DFT results

We ran r2SCAN+SOC on L21 TmAg2In and found that its DOS near E_F (about ±0.2 eV) is 1.236 states/eV per atom, its maximum site-projected spin moment is 1.408 μ_B and its largest absolute orbital contribution to an atom's magnetic moment is 1.168 μ_B.
When the (100) surface plane of Sc4SiPS2 (I-4m2) (5.2 Å thick film) is calculated with DFT (r2SCAN) (remark: doubtful), the DOS near E_F (about ±0.2 eV) is 0.407 states/eV per atom.
We ran r2SCAN+D3(BJ) on the (100) surface of In4SbSe3 (I4/mmm) (8.8 Å film) and found that its DOS near E_F (about ±0.2 eV) is 0.314 states/eV per atom.
When the (11-20) surface plane of PdAu2 (R-3m) (8.5 Å thick film) is calculated with AM05, the DOS near E_F (about ±0.2 eV) is 0.517 states/eV per atom.
We ran DFT (PBEsol) on the (110) surface of MnRu2Sn (Fm-3m) (8.7 Å film) (remark: not the ground state) and found that its DOS near E_F (about ±0.2 eV) is 0.896 states/eV per atom, its spin polarization P close to the Fermi level is 42.67 % and its maximum site-projected spin moment is 3.378 μ_B.
We ran r2SCAN+SOC on the (10-10) surface plane of LaIrSn (P-62m) (19.3 Å thick film) and found that its DOS near E_F (about ±0.2 eV) is 0.667 states/eV per atom.
We ran DFT (PBEsol) on the (110) surface plane of V3GaC (Cmcm) (5.7 Å thick film) and found that its DOS near E_F (about ±0.2 eV) is 0.912 states/eV per atom.
We ran MS0 on MgLaZn2In (I-4m2) and found that its DOS near E_F (about ±0.2 eV) is 0.542 states/eV per atom.